Computed values

[r2SCAN with HSE06 band edges] WB/AlSb (001) metal-semiconductor junction (remark: this method failed its lab check): n-type SBH = 0.95 eV, p-type SBH = 0.62 eV
[r2SCAN with HSE06 band edges] YIr2 on 3C-SiC(110) (remark: this method failed its lab check): n-type SBH = 0.59 eV, p-type SBH = 1.63 eV